Computed values

When YAsSe2Te2 (space group #187) (on the lattice of YTaSe2Te2) is calculated with r2SCAN+SOC, the mean density of states in a window of roughly ±0.2 eV centred on EF is 0.708 states/eV per atom.
When ZrPtSe4 (space group P2/m) (at 8 GPa) is calculated with LDA (remark: doubtful), the mean density of states in a window of roughly ±0.2 eV centred on EF is 0.161 states/eV per atom.
When PbSiCSn (space group #25) (on the lattice of GeSiCSn) is calculated with PBEsol, the mean density of states in a window of roughly ±0.2 eV centred on EF is 0.255 states/eV per atom and the ⟨vF⟩ is 8.641 10⁵ m/s.
We ran PBEsol on CrMoCN (space group #187) (at 8 GPa) and found that its mean density of states in a window of roughly ±0.2 eV centred on EF is 0.359 states/eV per atom.
We ran PBE on Pt2PdNiSi4 (platinum palladium nickel silicide) (space group #6) (at 4 GPa) and found that its mean density of states in a window of roughly ±0.2 eV centred on EF is 0.274 states/eV per atom.
We ran PBEsol on NiCuSn3 (space group P3m1) and found that its mean density of states in a window of roughly ±0.2 eV centred on EF is 0.494 states/eV per atom.
We ran optB88-vdW on Pd2GeSi (space group #11) and found that its mean density of states in a window of roughly ±0.2 eV centred on EF is 0.308 states/eV per atom.
When HfNbW2Si4 (space group Pmm2) is calculated with SCAN, the mean density of states in a window of roughly ±0.2 eV centred on EF is 0.392 states/eV per atom.
We ran PBE on SnGe (space group F-43m) (remark: doubtful) and found that its mean density of states in a window of roughly ±0.2 eV centred on EF is 0.060 states/eV per atom.
We ran PBEsol on La2CoTiS6 (lanthanum cobalt titanium sulfide) (space group #123) (remark: doubtful) and found that its mean density of states in a window of roughly ±0.2 eV centred on EF is 0.243 states/eV per atom.
We ran WC on cobalt disilicide (CoSi2) (space group #139) (at 4 GPa) and found that its mean density of states in a window of roughly ±0.2 eV centred on EF is 0.326 states/eV per atom and its ⟨vF⟩ is 6.145 10⁵ m/s.
We ran LDA on Ge4Si3C (space group Pm) and found that its mean density of states in a window of roughly ±0.2 eV centred on EF is 0.154 states/eV per atom.
We ran TPSS on NbMo (space group P2/m) and found that its mean density of states in a window of roughly ±0.2 eV centred on EF is 0.630 states/eV per atom.
We ran PW91 on Al2CS (space group R-3m) (+1% uniaxial strain along [1-100]) and found that its mean density of states in a window of roughly ±0.2 eV centred on EF is 0.033 states/eV per atom.
When ZrMoN2 (space group R-3m) is calculated with PBE, the mean density of states in a window of roughly ±0.2 eV centred on EF is 0.528 states/eV per atom and the ⟨vF⟩ is 4.832 10⁵ m/s.
We ran PBEsol on a sheet of CrNbSe4 (+1.2% biaxial strain in its plane) and found that its mean density of states in a window of roughly ±0.2 eV centred on EF is 0.444 states/eV per atom, its spin polarization near the Fermi level is 12.33 %, its largest local magnetic moment (spin contribution) is 2.317 Bohr magnetons, its ΔE vs. the undeformed cell is 1.980 meV atom⁻¹ and its mean normal membrane stress (tension positive) is 0.903 N/m.
We ran r2SCAN+rVV10 on Cd3S2Te (space group #139) and found that its mean density of states in a window of roughly ±0.2 eV centred on EF is 0.098 states/eV per atom.
We ran PBE on TaNbC (tantalum niobium carbide) (space group #10) (-0.5% biaxial strain in the (001) plane) and found that its mean density of states in a window of roughly ±0.2 eV centred on EF is 0.319 states/eV per atom.
We ran revPBE on IrCu (space group R-3m) and found that its mean density of states in a window of roughly ±0.2 eV centred on EF is 1.243 states/eV per atom and its ⟨vF⟩ is 3.471 10⁵ m/s.
When full-Heusler Co2MnGa is calculated with r2SCAN, the mean density of states in a window of roughly ±0.2 eV centred on EF is 0.647 states/eV per atom, the ⟨vF⟩ is 2.363 10⁵ m/s, the spin polarization near the Fermi level is 18.74 %, the Hill shear modulus is 101.7 GPa, the VRH Young's modulus is 258.5 GPa and the C11 is 258.4 GPa.
When InAlPBi (space group #160) (-3% biaxial strain in the (0001) plane) is calculated with r2SCAN (remark: doubtful), the mean density of states in a window of roughly ±0.2 eV centred on EF is 0.015 states/eV per atom.
When HfZrW2Mo2 intermetallic (space group #44) (+2.25% biaxial strain in the (001) plane, other dimensions held) is calculated with PBEsol, the mean density of states in a window of roughly ±0.2 eV centred on EF is 0.502 states/eV per atom, the ΔE vs. the undeformed cell is 25.47 meV atom⁻¹ and the average in-plane normal stress (+ tensile, − compressive) is 9.855 GPa.
When GdLaPd4 intermetallic (space group #216) (+2% biaxial strain in the (001) plane, other dimensions held) is calculated with PBEsol (remark: doubtful), the mean density of states in a window of roughly ±0.2 eV centred on EF is 0.506 states/eV per atom and the spin polarization near the Fermi level is -33.49 %.
When RuPb2TaO6 (ruthenium lead tantalum oxide) (space group #225) is calculated with PBE, the mean density of states in a window of roughly ±0.2 eV centred on EF is 0.333 states/eV per atom, the spin polarization near the Fermi level is -81.51 % and the largest local magnetic moment (spin contribution) is 0.759 Bohr magnetons.